compound	case	functional	principal ¹⁴N hyperfine value (smallest in size) [MHz]	principal ¹⁴N hyperfine value (middle in size) [MHz]	principal ¹⁴N hyperfine value (largest in size) [MHz]	core-polarization part of the isotropic ¹⁴N hyperfine coupling [MHz]
hexagonal gallium nitride	Mn on the Ga site, charge +1, spin 3/2, about Cs symmetry, nucleus: N with 1 Mn at 1.88 Å and 3 Ga at 2.00 to 2.01 Å, 1.88 Å from the atom with the most spin	HSE06	-0.82	-2.30	-8.89	2.06